* Si–V pair (neutral atoms, isolated), most stable electronic state found within the spin-unrestricted approach: scalar-relativistic LDA (remark: unlike r2SCAN's) net number of unpaired spins at a separation of 0.35 Å 1, net number of unpaired spins at a separation of 0.7 Å 1, net number of unpaired spins at a separation of 0.8 Å 1
* Al vacancy on Al-terminated D513 Cu2Al3(0001), without surface reconstruction: r2SCAN + transition-state theory with r2SCAN vibrations (remark: this method missed its lab check on pure metals' adatoms; another, rearranged cut of this plane is lower; this ideal face wouldn't be stable in equilibrium) log10 of the defect diffusivity in cm²/s at 300 °C -7.1, log₁₀ δD (surface mass transport, cm³/s, 100 °C, stoichiometric) -37.4, log₁₀ δD (surface mass transport, cm³/s, 300 °C, stoichiometric) -27.4, log₁₀ δD (surface mass transport, cm³/s, 400 °C, stoichiometric) -24.6
* (101) surface of α-cristobalite SiO$_2$ with 4.9 F/nm², ligand transfer F* + SiCl4 → Cl* + SiFCl3, which hands Cl to a top Si atom (originally bonded to 3 O and 1 F), 1.63 nm² surface cell: transition-state theory on ωB97M-V//r2SCAN+rVV10 with a CCSD(T) cluster correction (remark: r2SCAN+rVV10 missed its lab check on barriers) log10 of the gas-surface reaction rate per open site in s⁻¹ at 1 Torr and 150 °C, gas phase as the initial state -23.1, log10 of the gas-surface reaction rate per open site in s⁻¹ at 1 Torr and 250 °C, gas phase as the initial state -18.5, log10 of the gas-surface reaction rate per open site in s⁻¹ at 1 Torr and 350 °C, gas phase as the initial state -15.4, log10 of the rate constant (s⁻¹) from the adsorbed state at 150 °C -16.0, log10 of the rate constant (s⁻¹) from the adsorbed state at 250 °C -10.7, log10 of the rate constant (s⁻¹) from the adsorbed state at 350 °C -7.1
* Y vacancy on Al/Y-terminated C15 Al2Y(111), most stable bulk-truncated termination: DFT (PBEsol) (remark: the same calculation in r2SCAN missed its lab check on pure metals' adatoms; this ideal face wouldn't be stable in equilibrium) diffusion barrier E$_m$ 0.84 eV, ΔE$_f$ + ΔE$_m$ for diffusive transport, stoichiometric crystal at 300 °C 1.18 eV
* gaseous AlMe3(PH3), name: trimethyl(phosphine)aluminium: CCSD(T)//ωB97X-D3(BJ) (remark: not checked against measurements; the ion is at best metastable) E(neutral) − E(anion) at the anion's equilibrium geometry 1.11 eV
* Si(100)-(2×1), with one OH and one H on each dimer, and every OH on the same side of the row, etch step (*Si)2(*SiH)Si(OH) + HF(g) + H2O(g) → (*Si)(*SiH)SiF(OH) + *SiH + H2O(g) (HF breaking the Si-Si back bond, with H2O as the proton's relay), 1.18 nm² cell: transition-state theory on r2SCAN+rVV10 (remark: this method missed its lab check on barriers; a higher saddle may lie on the way) log10 of the rate constant (s⁻¹) from the adsorbed state at 25 °C -18.2, log10 of the rate constant (s⁻¹) from the adsorbed state at 250 °C -5.1, log10 of the rate constant (s⁻¹) from the adsorbed state at 600 °C 1.9
* pristine Cu(111), reaction RuO4 → RuO3* + O* at a full inhibitor layer of CF3COOH (bound by CF3COOH → C2O2F3* + ½ H2; 6.1 per nm²), less one molecule per cell,, 1.48 nm² supercell: r2SCAN+rVV10 (remark: the inhibitors move aside, over an unknown barrier) Bader charge on the reacting Cu atom in the transition state 0.19 e, Bader charge on the reacting Ru atom in the transition state 1.69 e, Bader charge on the reacting O atom in the transition state -1.00 e
* transition state of the gas-phase reaction CoCp(CO)2 + Si(NH2)4 → Co(NH2)(CO)2 + Si(NH2)3(cyclo[CHCHCHCHCH]), singlet path; second reactant: a molecular model of an amino group; surface modeled: silicon nitride: ωB97X-D3(BJ) (remark: another of the model's groups binds in the highest saddle, which may lie too low) distance between the Si and C atoms of the bond being made 2.53 Å, MBO of the forming Si–C bond 0.36
* gas-phase dissociative ionization e⁻ + SnMe3(OCH2CF3) → SnMe2(OCH2CF3) + CH3⁺ + 2 e⁻: B2GP-PLYP-D3(BJ)//ωB97X-D3(BJ) (remark: not checked against measurements) E$_{th}$ (thermochemical, 0 K) 12.68 eV
* gaseous HfCl(NH3), name: amminechlorohafnium: CCSD(T)//ωB97X-D3(BJ) (remark: not checked against measurements; a ground state's spin is unsure; more diffuse functions might bind the anion more) adiabatic electron affinity 0.26 eV, E(neutral) − E(anion) at the anion's equilibrium geometry 0.25 eV
* 5-atom Bi nanocluster on ML h-BN, unreacted on the surface: r2SCAN+rVV10 (remark: this method missed its lab check; the program warned about an electronic state) energy of the heaped or upright form less the flat-lying form -0.92 eV
* rutile stannic oxide (P4$_2$/mnm), Mg$_{\mathrm{Sn}}$ center, charge -1, spin 1/2, about Cs symmetry, nucleus: Sn with 6 O at 2.06 to 2.07 Å, 4.82 Å from the atom with the most spin, mean of 2 alike: DD-PBE0 on HSE06 geometries (remark: the isotropic part lacks core polarization) ¹¹⁹Sn isotropic hyperfine parameter 13.2 MHz, axial hyperfine parameter b(¹¹⁹Sn) in A∥ = a + 2b -0.70 MHz